La2Pd3AuP4 in P-4m2, neutral P-on-Pd antisite (4-fold site), 40-atom cell by r2SCAN -> average displacement of first-nearest-neighbor atoms away from the defect site 0.154 Å, displacement d_max of the most displaced host atom 0.194 Å
Sn7ZnO8 in Amm2, Vac_Sn (q = 0) (site 5 of 5), 32-atom cell by r2SCAN+D3(BJ) -> average displacement of first-nearest-neighbor atoms away from the defect site 0.163 Å, displacement d_max of the most displaced host atom 0.237 Å
Zn2Cr3AlSe8 in R-3m, Zn_Cr (q = 0), 28-atom cell by r2SCAN -> average displacement of first-nearest-neighbor atoms away from the defect site 0.050 Å, displacement d_max of the most displaced host atom 0.062 Å
Ag2Cr3TaS8 in R-3m, Vac_Ag (q = 0), 28-atom cell by PBEsol -> average displacement of first-nearest-neighbor atoms away from the defect site -0.123 Å, displacement d_max of the most displaced host atom 0.315 Å
Nb2SSe3 in P-6m2, Vac_S (q = 0), 36-atom cell by r2SCAN+D3(BJ) -> average displacement of first-nearest-neighbor atoms away from the defect site 0.236 Å, displacement d_max of the most displaced host atom 0.695 Å
Sc4GaAl2N7 in Cm, neutral Sc vacancy (site 1 of 4), 28-atom cell by r2SCAN -> average displacement of first-nearest-neighbor atoms away from the defect site 0.093 Å, displacement d_max of the most displaced host atom 0.203 Å
Nb2WSi3C6 in P3m1, neutral Si vacancy (site 1 of 3), 48-atom cell by r2SCAN -> average displacement of first-nearest-neighbor atoms away from the defect site 0.243 Å, displacement d_max of the most displaced host atom 0.274 Å
Hf5Sb3 in Fmmm, neutral Hf vacancy (4-fold site), 32-atom cell by r2SCAN -> average displacement of first-nearest-neighbor atoms away from the defect site -0.175 Å, displacement d_max of the most displaced host atom 0.181 Å
La3LuO6 in R-3, Vac_O (q = 0) (site 1 of 2), 40-atom cell by r2SCAN -> average displacement of first-nearest-neighbor atoms away from the defect site 0.096 Å, displacement d_max of the most displaced host atom 0.159 Å
Pb4Cd2Se5Te in P-3m1, Vac_Cd (q = 0), 36-atom cell by r2SCAN -> average displacement of first-nearest-neighbor atoms away from the defect site 0.094 Å, displacement d_max of the most displaced host atom 0.133 Å
In2GaAl5N8 in Cm, Ga_In (q = 0) (site 1 of 2), 32-atom cell by r2SCAN -> average displacement of first-nearest-neighbor atoms away from the defect site -0.149 Å, displacement d_max of the most displaced host atom 0.165 Å
SnGe7 in Pm, Vac_Ge (q = 0) (site 11 of 14), 32-atom cell by r2SCAN -> average displacement of first-nearest-neighbor atoms away from the defect site -0.476 Å, displacement d_max of the most displaced host atom 1.807 Å